Simulation summary

[PET-OMat-S (machine-learned potential)] trigonal AlTi3CN (space group P-3m1), neutral Ti-on-Al antisite (Ti(Al)), 48-atom supercell, elemental reference states: formation energy = 0.87 eV
[r2SCAN] cubic Zr4BN3 (space group Pm-3m), neutral missing B atom (v(B)), 32-atom supercell, elemental reference states: formation energy = 0.81 eV
[HSE06] Bi2Te3, neutral missing Bi atom (v(Bi)) (5-fold site) in a sheet, supercell of 30 atoms, under bismuth-rich conditions (remark: doubtful: it includes the strain energy of another functional's geometry): formation energy = 1.98 eV
[revTPSS] rhombohedral GeSb2Te4 (space group R-3m), neutral Ge-on-Sb antisite (Ge(Sb)), 28-atom supercell, elemental reference states (remark: doubtful: it includes the strain energy of another functional's geometry): formation energy = -0.08 eV
[r2SCAN+rVV10] K2Zn3O4 (space group C2/c), neutral H interstitial, 36-atom cell, from the pure elements: formation energy = 1.43 eV
[HSE06] triclinic PtGe2 (space group P-1), neutral missing Pt atom (v(Pt)), supercell of 36 atoms, under germanium-rich conditions (remark: doubtful: it includes the strain energy of another functional's geometry): formation energy = 2.04 eV
[PBEsol] Na2NiPbO4 (space group P2/m), neutral Pb-on-Ni antisite, 32-atom cell, from the pure elements: formation energy = 0.52 eV
[BEEF-vdW] monoclinic Sn8Ni7 (space group P2/m), neutral missing Ni atom (v(Ni)) (site 1 of 5), supercell of 30 atoms, under nickel-rich conditions (remark: doubtful: it includes the strain energy of another functional's geometry): formation energy = 0.20 eV
[r2SCAN] monoclinic RhIr3Si4 (space group Pm), neutral missing Si atom (v(Si)) (site 3 of 4), 32-atom supercell, elemental reference states: formation energy = 3.40 eV
[MS-B86bl] trigonal AlYSi2 (space group P-3m1), neutral missing Si atom (v(Si)) (3-fold site), 32-atom supercell, elemental reference states (remark: doubtful): formation energy = -0.33 eV
[HSE06] tetragonal ordered In0.2Al0.8Sb (space group I-4m2), neutral Al self-interstitial (Al(i)), 30-atom supercell, elemental reference states (remark: doubtful: it includes the strain energy of another functional's geometry): formation energy = 2.47 eV
[HSE06] trigonal InSc4YN6 (space group P3m1), neutral missing N atom (v(N)) (site 3 of 6), 36-atom supercell, elemental reference states (remark: doubtful: it includes the strain energy of another functional's geometry): formation energy = 3.85 eV
[r2SCAN] tetragonal BiScSe (space group P4/nmm), neutral Bi-on-Se antisite (Bi(Se)), 24-atom supercell, elemental reference states: formation energy = 2.14 eV
[PET-OMat-S (machine-learned potential)] orthorhombic Ga6Fe6Y (space group Immm), neutral Y-on-Fe antisite (Y(Fe)) (site 1 of 2), 26-atom supercell, elemental reference states: formation energy = 2.26 eV
[r2SCAN+D3(BJ)] tetragonal BiOBr (space group P4/nmm), neutral missing O atom (v(O)), 24-atom supercell, elemental reference states: formation energy = 4.06 eV
[PBEsol] TaNb7As2P6 (space group Cm), neutral Nb vacancy (site 2 of 7), 32-atom cell, from the pure elements: formation energy = 4.52 eV
[PBEsol] monoclinic ordered PbS0.2Se0.6Te0.2 (space group Cm), neutral missing Se atom (v(Se)) (site 2 of 3), 30-atom supercell, elemental reference states (remark: doubtful): formation energy = 1.92 eV
[r2SCAN] half-Heusler IrNbGe, neutral Ge-on-Nb antisite (Ge(Nb)), 24-atom supercell, elemental reference states: formation energy = 2.39 eV
[PBEsol] monoclinic Hf8C4N3 (space group C2/m), neutral missing Hf atom (v(Hf)) (next to 2 C and 3 N), 30-atom supercell, elemental reference states: formation energy = 4.90 eV
[PBEsol] orthorhombic Ru6V5Si (space group Cmmm), neutral missing vanadium atom (Va(V)) (next to 8 Ru), 36-atom supercell, elemental reference states: formation energy = 1.60 eV
[SevenNet-l3i5 (machine-learned potential)] tetragonal ZnPdSrGe2 (space group I-4m2), neutral Zn-on-Pd antisite (Zn(Pd)), 25-atom supercell, elemental reference states: formation energy = 0.72 eV
[r2SCAN+D3(BJ)] tetragonal In3MoZr4 (space group P4/mmm), neutral missing In atom (v(In)) (13-fold site), 32-atom supercell, elemental reference states: formation energy = 1.88 eV
[PET-OMAD-S+D3(BJ) (machine-learned potential)] triclinic Hg4Mg2Se3Te3 (space group P1), neutral missing Mg atom (v(Mg)) (next to 3 Se and 1 Te), 36-atom supercell, elemental reference states: formation energy = 3.21 eV
[r2SCAN] Hf2ZnC (space group R-3m), neutral Zn vacancy, 28-atom cell, from the pure elements: formation energy = 1.64 eV
[MACE-MPA-0 (machine-learned potential)] triclinic In7PAs4Sb2 (space group P1), neutral As-on-Sb antisite (As(Sb)) (site 1 of 2), 28-atom supercell, elemental reference states: formation energy = -0.31 eV
[r2SCAN] hexagonal ZnCu3Mg2 (space group P6_3/mmc), neutral Zn-on-Mg antisite (Zn(Mg)), 36-atom supercell, elemental reference states: formation energy = 0.42 eV
[SevenNet-0 (machine-learned potential)] orthorhombic AuPt5Ca6 (space group Immm), neutral O interstitial (O(i)), 24-atom supercell, elemental reference states: formation energy = -1.49 eV
[PBEsol] tetragonal Ru4TaHf3 (space group P4/mmm), neutral missing Ta atom (v(Ta)), 32-atom supercell, elemental reference states (remark: doubtful): formation energy = 2.03 eV
[r2SCAN] TiMnPd14 (space group P4/mmm), neutral H interstitial, 32-atom cell, from the pure elements: formation energy = 0.03 eV
[PBEsol] hexagonal Al2AuAgO4 (space group P-6m2), neutral Ag-on-Al antisite (Ag(Al)), 32-atom supercell, elemental reference states: formation energy = 8.70 eV
[SOGGA] cubic ZnNi2Mn (space group Fm-3m), neutral missing Zn atom (v(Zn)), 32-atom supercell, elemental reference states (remark: doubtful: it includes the strain energy of another functional's geometry): formation energy = 2.63 eV
[r2SCAN+rVV10] trigonal ordered Pb2CdSe2.5Te0.5 (space group P-3m1), neutral Pb-on-Se antisite (Pb(Se)) (site 1 of 3), 36-atom supercell, elemental reference states: formation energy = 2.71 eV